First-principles data

We ran RPBE on r2SCAN geometries on Au migration by the interstitial mechanism in NiSi in Pnma (axes b < a < c) (remark: not checked against measurements) and found that its migration barrier (along [010]) is 2.17 eV, its migration barrier (within the (100) plane) is 2.30 eV, its migration barrier (in all three dimensions) is 2.47 eV and its solution energy at the highest saddle (against bulk Au) is 4.26 eV.

We ran ωB97M-V//ωB97X-D3(BJ) on the gas-phase dissociation Zn(allyl)Cl⁺ → Zn(allyl)⁺ + Cl (remark: not checked against measurements) and found that its dissociation energy at 0 K is 3.02 eV.

We ran HSE06 on r2SCAN geometries on a Zn atom (bonded to 4 O; 3.72 Å from the defect) at an O vacancy holding one H (charge +1; as H on metal; the missing O was bonded to 2 In and 2 Zn; nearest metals In at 1.9 Å, Zn at 1.9 Å, In at 2.4 Å, Zn at 2.4 Å and Zn at 3.7 Å) in amorphous 2:1:3 indium-gallium-zinc oxide (remark: such values missed their lab check; a learned potential made the glass) and found that its quadrupole coupling C_Q of ⁶⁷Zn is 20.2 MHz.

We ran r2SCAN+rVV10 on initially bare α-Al2O3(0001), after replacing 0.7 O per nm² by 2 Br each (1.37 nm² cell) (remark: from a provisional projection) and found that its mean ICOHP of the intact back bonds to O before the modification (surface Al bonded to 1 Br of the added atoms) is -6.94 eV and its mean ICOHP of the intact back bonds to O after the modification (surface Al bonded to 1 Br of the added atoms) is -5.83 eV.